With PBE+D4, we obtain for S_Cl in rock salt LiCl (1 out of 27) a net spin moment of the cell of 1 μB and a largest spin moment on one atom of 0.440 μB. With optB86b-vdW, we obtain for neutral Nb_Li (site 2 of 2) in Li2 Nb1 S6 Ta1 (space group R3) (supercell size: 30 atoms) (remark: doubtful) a net spin moment of the cell of 0.448 μB and a largest spin moment on one atom of 0.175 μB.